the study of adsorption in HSE06+D4 (starting from r2SCAN+rVV10's structures) run on tetragonal AgMg2GaTe4 [I-42m, no. 121], (102) surface finished: adsorption energy of CO by HSE06+D4 = -0.51 eV
r2SCAN meta-GGA run on rhombohedral Al6C3N2 [R-3m, no. 166] finished: formation energy = -0.68 eV per atom